First-principles data

In on Hf's site near the interface of amorphous HfO2 on amorphous In3GaZn2O8, 5.6 Å into the amorphous HfO2 from interface 2, at a site bonded to 6 O by HSE (remark: one site in one model; shallow levels aren't counted) -> stable charge state at the VBM of amorphous In3GaZn2O8 1 e, stable charge state at the CBM of amorphous In3GaZn2O8 -1 e
amorphous In-Ga-Zn-O (In:Ga:Zn = 1:3:6), Ga atom (bonded to 4 O; 3.65 Å from the defect) at interstitial H (charge -1; as a hydroxyl; nearest metals Zn at 2.5 Å, Ga at 2.5 Å, Zn at 2.5 Å, Ga at 2.7 Å and Zn at 3.0 Å) by LAK on r2SCAN geometries (remark: such values missed their lab check; a learned potential made the glass; metals trap two of the electrons, and in HSE06 such forms are almost never as stable as charge +1; includes a lasting rearrangement of the glass) -> ⁷¹Ga quadrupole coupling constant (C_Q) -10.8 MHz
wurtzite AlN in P63mc, O on N's site next to Si on Al's site, charge -1, spin 1/2, about Cs symmetry, nucleus: Al with 4 N at 1.86 to 1.89 Å, 3.04 Å from the atom with the most spin, mean of 2 alike by DD-PBE0 on HSE06 geometries (remark: the isotropic part lacks core polarization) -> ²⁷Al Fermi contact coupling A_iso 24.4 MHz, ²⁷Al dipolar hyperfine coupling b (A∥ = a_iso + 2b) 0.99 MHz
rhombohedral lanthanum aluminate, Ni(i), chemical potentials referenced to the elemental phases by HSE (remark: a lower state may be missing; a hybrid suits this metal reservoir poorly; not checked against measurements) -> defect formation enthalpy with the Fermi energy at midgap 3.67 eV, most stable charge state with the Fermi level at midgap 1 e, energy of formation for net charge +2 with the electron chemical potential at the VBM -1.50 eV, energy of formation for net charge +1 with the electron chemical potential at the VBM 0.93 eV, energy of formation for net charge 0 with the electron chemical potential at the VBM 5.83 eV
hexafluorobutadiene/clean Cu(100), undissociated, 0.99 molecules/nm² by r2SCAN+rVV10 (remark: this method missed its lab check) -> ΔE_ads (negative means binding) -1.26 eV
low quartz (silica), Hf(Si)–Sn(Si) pair, charge +1, spin 1/2, about C1 symmetry, nucleus: Si with 4 O at 1.59 to 1.63 Å, 3.71 Å from the atom with the most spin, mean of 2 alike by DD-PBE0 on HSE06 geometries (remark: the isotropic part lacks core polarization) -> isotropic hyperfine interaction with the ²⁹Si nucleus 1.14 MHz, ²⁹Si dipolar hyperfine coupling T (A∥ = a_iso + 2T) -0.36 MHz
near-interface O interstitial at Al2O3 on GaN(0001), 3.2 Å into the GaN from interface 1, the Ga face, (0001), of GaN against Al2O3, bonded to 4 Ga at charge +2, bonded to 2 Ga + 1 N at charge 0 by HSE (remark: one site in one model; a metastable level; includes a wider rearrangement of the stack; the defect moves or rebonds away from this site; this method missed its lab check; includes rebonding) -> mass-weighted distortion ΔQ (+1/0) 12.1 amu^½ Å
SiO2 on the {0001} faces of 4H-SiC, O atom (bonded to 1 Si at 1.61 Å and 1 As at 1.83 Å with an angle of 114°; bonded to the added As; 3.0 Å into the amorphous SiO2 from the interface at the Si face (0001) of 4H-SiC) at a Si dangling bond (backed by three O) with As in place of the Si (charge 0; 4.7 Å into the amorphous SiO2 from the interface at the Si face (0001) of 4H-SiC) in a stack by PBEsol ΔSCF on HSE06 geometries (remark: atoms' shifts narrowly missed their lab check; one small model of the interface) -> O 1s CLS vs. mean BE inside defect-free a-SiO2 -0.79 eV, initial-state O 1s CLS vs. the mean line of the defect-free a-SiO2 interior -0.01 eV, O 1s final-state shift, referenced to the mean peak position in the interior of the pristine amorphous SiO2 -0.78 eV
(001)-oriented polar orthorhombic HfO2 (space group Pca2_1) between short-circuited (110)-oriented tungsten electrodes, 8 cation planes thick, bcc W strained to fit the film, abrupt single-domain model, polarization counted from cubic fluorite, with 1/2 O added and 1/2 H added for each outermost cation at its top interface, polarized away from the top interface by r2SCAN+rVV10 (remark: not checked against measurements; includes any change in the interface's reconstruction) -> interfacial OH formation energy relative to the stoichiometric interface, with O2 and H2 at 0 K and no corrections -4.72 eV per OH added
amorphous In-Ga-Zn oxide (In:Ga:Zn = 3:2:1), H atom (of a hydroxyl; nearest O at 0.974 and 1.90 Å; its O has Ga at 1.96 Å (which has 5 O), In at 2.21 Å (5 O), In at 2.46 Å (6 O)) at an O vacancy holding two H (charge +2; as one H on metal and a hydroxyl; the missing O was bonded to 2 In and 2 Ga; nearest metals Ga at 1.7 Å, In at 2.3 Å, In at 2.4 Å, Ga at 2.6 Å and In at 3.5 Å) by HSE06 on r2SCAN geometries (remark: such values missed their lab check, which had only other elements; a learned potential made the glass) -> C_Q(²H) 0.268 MHz, asymmetry parameter η of the electric field gradient tensor 0.09
Al3Ti (titanium trialuminide) in I4/mmm, randomly located nitrogen interstitial defects (N_i), DO22 structure, 6.2 defects/100 lattice sites by GGA-PBEsol -> electronic density of states at the Fermi energy, N(EF) 0.36 states/(eV atom)
clean (10-10)-oriented GaN surface, reaction Ga(CH3)3(g) → Ga(CH3)2* + CH3* (dissociative adsorption; Ga(CH3)2 goes to the N atom and CH3 to the Ga atom) at two top atoms that face each other across a trough (bare Ga and bare N), surface supercell of 1.32 nm² by HSE06-D3(BJ)//r2SCAN+rVV10 (remark: not checked against measurements) -> E_ads before reaction (negative = bound) -1.79 eV, energy of the product relative to the separated reactants -2.12 eV
Si (silicon), Sb(Si)–Se(Si) pair, charge 0, spin 1/2, about C3v symmetry, nucleus: Si with 4 Si at 2.34 to 2.36 Å, 5.79 Å from the atom with the most spin, mean of 3 alike by DD-PBE0 on HSE06 geometries (remark: probably depends on the cell's size; the isotropic part lacks core polarization) -> isotropic hyperfine interaction with the ²⁹Si nucleus -20.1 MHz, ²⁹Si dipolar hyperfine coupling T (A∥ = a_iso + 2T) -0.46 MHz
polar orthorhombic ZrO2 (Pca2₁) with N on 3.12% of anion sites, charge-compensated by vacancies on 1.56% of O sites, Zr32O61N2 supercell of a (001) film at 0% biaxial strain, uniform switching path through Pbcm with oxygen crossing the cation planes by r2SCAN+rVV10 -> transition-state cell volume normalised by the number of cation sites 33.40 Å^3, theoretical band-gap energy (at the transition state) 3.05 eV
interstitial Pd in amorphous ZrB2, geometry-optimized from the largest cavities, site average by PBEsol on r2SCAN geometries (remark: not checked against measurements; a learned potential made the glass) -> insertion energy relative to bulk Pd -0.60 eV
Al(CH3)3 adsorbed on the Al/Ni-terminated (110) surface of NiAl precovered with 2.4 dmap per nm², 1.64 nm² cell, dmap: 1-dimethylamino-2-propoxide by RPBE//rev-vdW-DF2 (remark: the same calculation in rev-vdW-DF2 missed its lab check on clean surfaces; the layer has a lower arrangement that the search missed) -> binding energy to the surface (negative if bound) 0.27 eV